We ran DFT-PBEsol on In₃Al₂PAs₄ (space group R3m) and found that its volume per atom is 25.5 Å³/atom. We ran DFT-PBEsol on Sc₂AlN₃ (space group P3̄m1) and found that its lowest optical phonon frequency at Γ (imaginary shown as negative) is 185.8 cm^-1, its directionally averaged lattice thermal conductivity κ_L at 300 K is 22.66 W/(m K), its lattice thermal conductivity perpendicular to the c axis at 300 K is 23.21 W/(m K), its lattice thermal conductivity κ_L along c at 300 K is 21.57 W/(m K) and its isotropic average of the lattice thermal conductivity tensor at 300 K in the absence of isotopic disorder is 22.67 W/(m K).